First-principles data

- Si2CN4 (space group Aea2, #41), Mn-for-Si substitution, 25% Mn: PBEsol+U+SOC total spin magnetic moment of the cell 2.999 μ_B, maximum spin magnetic moment on a single atom 3.243 μ_B, largest single-atom μ_orb (magnitude) 0.030 μ_B
- CaV2O5 (space group Pmmn, #59), Fe-for-Ca substitution, 1 in 4: DFT (PBEsol) (remark: not the ground state; doubtful: the moment doesn't fit the electron count, so bands are partly filled on this k-mesh) total spin magnetic moment of the cell 10.62 μ_B, maximum spin magnetic moment on a single atom 3.052 μ_B
- Ba3NiGe2O8 (space group P-3m1, #164), F-for-O substitution (5-fold site), 1 in 16: SOGGA total spin magnetic moment of the cell 3.002 μ_B, maximum spin magnetic moment on a single atom 1.355 μ_B
- NaLiTe (space group Pnma), P substituting for Te, 1 in 8: TASK total spin magnetic moment of the cell 0.998 μ_B, maximum spin magnetic moment on a single atom 0.319 μ_B
- NaMnBi (space group P4/nmm, #129), neutral Mn interstitial, 24-atom cell: mBEEF (remark: doubtful: the moment doesn't fit the electron count, so bands are partly filled on this k-mesh) total spin magnetic moment of the cell 4.227 μ_B, maximum spin magnetic moment on a single atom 4.079 μ_B
- GaAl3PAs3 (space group P3m1, #156), neutral missing Al atom (next to 4 As), 32-atom cell: TASK (remark: doubtful: the moment doesn't fit the electron count, so bands are partly filled on this k-mesh) total spin magnetic moment of the cell 1.106 μ_B, maximum spin magnetic moment on a single atom 0.264 μ_B
- CdInGaO4 (space group Cm, #8), Cu-for-Cd substitution, 1 in 4: PBEsol+U total spin magnetic moment of the cell 1 μ_B, maximum spin magnetic moment on a single atom 0.678 μ_B
- delafossite CuInO2, Re-for-In substitution, 1 in 7: r²SCAN+rVV10 (remark: doubtful: the moment doesn't fit the electron count, so bands are partly filled on this k-mesh) total spin magnetic moment of the cell 2.912 μ_B, maximum spin magnetic moment on a single atom 1.737 μ_B
- Hf2SnGeO8 (space group Pmmm, #47), neutral missing Hf atom (site 2 of 3), 24-atom cell: r2SCAN meta-GGA total spin magnetic moment of the cell 4.001 μ_B, maximum spin magnetic moment on a single atom 0.532 μ_B
- TiSi4C5 (space group Cm, #8), P-for-Si substitution (site 4 of 4), 1 in 12: DFT-LDA (remark: doubtful) total spin magnetic moment of the cell 0.000 μ_B, maximum spin magnetic moment on a single atom 0.000 μ_B
- Cs3Ag2Cl3Br2 (space group Fmmm), Te substituting for Cl (next to 6 Cs), 1 in 9: vdW-DF2 (remark: doubtful) total spin magnetic moment of the cell 0.311 μ_B
- CrMn2AuN (space group P2, #3), Sb-for-Au substitution, 1 in 6: HSE06 hybrid DFT total spin magnetic moment of the cell 0.750 μ_B, maximum spin magnetic moment on a single atom 3.895 μ_B
- YInO3 (space group P6_3cm, #185), Ta-for-Y substitution (site 2 of 2), 1 in 6: DD-RSH-CAM (remark: doubtful: the k-mesh, or the interpolation on it, may be too coarse) total spin magnetic moment of the cell 0.500 μ_B, maximum spin magnetic moment on a single atom 0.084 μ_B
- MgCdZnSe3 (space group P3m1, #156), neutral missing Mg atom, 54-atom cell: PBEsol+SOC (remark: doubtful: the moment doesn't fit the electron count, so bands are partly filled on this k-mesh) total spin magnetic moment of the cell 1.299 μ_B, maximum spin magnetic moment on a single atom 0.207 μ_B, largest single-atom μ_orb (magnitude) 0.008 μ_B
- GaAl3AsSb3 (space group P3m1, #156), neutral missing Sb atom (site 3 of 3), 32-atom cell: r2SCAN meta-GGA (remark: doubtful) total spin magnetic moment of the cell 0.333 μ_B, maximum spin magnetic moment on a single atom 0.046 μ_B
- Ca5VO6 (space group C2/m, #12), neutral missing O atom (site 2 of 2), 36-atom cell: r2SCAN meta-GGA (remark: not the ground state) total spin magnetic moment of the cell 9 μ_B, maximum spin magnetic moment on a single atom 2.494 μ_B
- Ga4Se3Te3 (space group Cm), neutral Ga-on-Te antisite (site 2 of 3), 30-atom cell: HSE06 hybrid DFT (remark: doubtful: a missing or small moment may come from starting with too little spin, or none) total spin magnetic moment of the cell 0.000 μ_B, maximum spin magnetic moment on a single atom 0.000 μ_B
- CaHfSiO5 (space group C2/c, #15), B-for-Si substitution, 1 in 4: r2SCAN meta-GGA total spin magnetic moment of the cell 1 μ_B, maximum spin magnetic moment on a single atom 0.515 μ_B
- Cs2SiF6 (space group Fm-3m, #225), In-for-Si substitution, 1 in 4: r2SCAN meta-GGA total spin magnetic moment of the cell 1 μ_B, maximum spin magnetic moment on a single atom 0.128 μ_B
- Lu2Si2O7 (space group C2/m), Li substituting for Si, 1 in 6: DFT (PBEsol) total spin magnetic moment of the cell 3 μ_B, maximum spin magnetic moment on a single atom 0.514 μ_B
- Hf3ZrSe5Te3 (space group P1, #1), Nb-for-Hf substitution (next to 4 Se and 2 Te), 1 in 6: rVV10 (remark: doubtful: the moment doesn't fit the electron count, so bands are partly filled on this k-mesh) total spin magnetic moment of the cell 0.547 μ_B, maximum spin magnetic moment on a single atom 0.364 μ_B
- zinc blende InAs (space group F-43m, #216), Mn-for-In substitution, 6.25% Mn: HSE06 hybrid DFT (remark: doubtful: the k-mesh, or the interpolation on it, may be too coarse) total spin magnetic moment of the cell 2 μ_B, maximum spin magnetic moment on a single atom 4.191 μ_B
- RhBiS2 (space group R-3m, #166), Mn-for-Rh substitution, 25% Mn: DFT (PBEsol) (remark: doubtful) total spin magnetic moment of the cell 2.437 μ_B
- Ra2VNbO6 (space group I4/mmm, #139), La-for-Ra substitution, 1 in 6: HSE06 hybrid DFT (remark: not the ground state) total spin magnetic moment of the cell 6.986 μ_B, maximum spin magnetic moment on a single atom 1.854 μ_B
- palmierite-type Sr3V2O8, Ir-for-Sr substitution (10-fold site), 1 in 6: BLYP total spin magnetic moment of the cell 3 μ_B
- wurtzite-derived Zn3MoN4, Si-for-N substitution (site 2 of 3), 1 in 16: r2SCAN meta-GGA total spin magnetic moment of the cell 1 μ_B, maximum spin magnetic moment on a single atom 0.231 μ_B
- CoPO4 (space group Pnma, #62), Mg-for-Co substitution, 1 in 8: r2SCAN meta-GGA (remark: not the ground state) total spin magnetic moment of the cell 29 μ_B, maximum spin magnetic moment on a single atom 3.089 μ_B
- Ag2SnTiS4 (space group Pmn2_1, #31), Li-for-Sn substitution, 1 in 4: DFT (PBEsol) (remark: doubtful) total spin magnetic moment of the cell 0.433 μ_B, maximum spin magnetic moment on a single atom 0.035 μ_B
- CaCoOS (space group Cmc2_1, #36), neutral H interstitial, 32-atom cell: r2SCAN meta-GGA total spin magnetic moment of the cell 1 μ_B, maximum spin magnetic moment on a single atom 2.266 μ_B
- BaPt (space group P6_3/mmc, #194), Al-for-Pt substitution, 6.25% Al: HSE06 hybrid DFT (remark: doubtful: the k-mesh, or the interpolation on it, may be too coarse) total spin magnetic moment of the cell 0.000 μ_B, maximum spin magnetic moment on a single atom 0.000 μ_B
- In3Al2N3P2 (space group Cm, #8), neutral missing In atom (site 3 of 3), 30-atom cell: r²SCAN+D3(BJ)-ATM total spin magnetic moment of the cell 1 μ_B, maximum spin magnetic moment on a single atom 0.468 μ_B
- hexagonal LaH3O3, neutral Li interstitial, 28-atom cell: WC total spin magnetic moment of the cell 0.999 μ_B, maximum spin magnetic moment on a single atom 0.086 μ_B